Simulation summary

tantalum (Im-3m), randomly distributed substitutional Nb on Ta sites, c = 6.0/100 per lattice site by PBEsol → shortest distance from Nb to the nearest Nb 2.82 Å, shortest distance from Nb to the nearest Ta 2.81 Å, shortest distance from Ta to the nearest Ta 2.80 Å